Compound  Symmetry  System  Functional  Remark  Result
monoclinic ZrO2  P21/c  Cl on O's site next to interstitial H, charge 0, on the O site with 3 Zr at 2.05 to 2.16 Å, atom: O with 4 Zr at 2.05 to 2.29 Å, 4.2 Å from the defect  DFT-r2SCAN  -  ground-state q_Bader(O) -1.34 e; O Bader charge variation ΔQ with respect to the perfect lattice 0.02 e
amorphous SiO2 with a surface OH density of 4.1 nm⁻²  -  surface O atom (bonded to Si, and to B of the adsorbate; accepting an H bond from O; 0.7 Å below the adsorbate-free surface's top heavy atom) beside reacted BH3 (split into BH2 (on O) and H (on Si)), adsorption density 0.69 nm⁻²  r2SCAN on r2SCAN+rVV10 geometries  one small patch, and a learned potential made the glass; the surface is metastable, as it has a lower form; other products may be lower  Bader atomic charge q(O) in the electronic ground state -1.60 e; q_Bader(O) with the core hole (hole charge included) -0.91 e